DFT results

non-crystalline iron-tantalum-boron (79 at.% Fe, 9 at.% Ta and 12 at.% B) was studied in r²SCAN (remark: a learned potential made the glass), where its mass density (ρ) equals 8.770 g/cm^3, its mean coordination number (MCN) equals 12.4, its avg. bond length equals 2.558 Å and its ΔE_form equals 0.0761 eV atom⁻¹.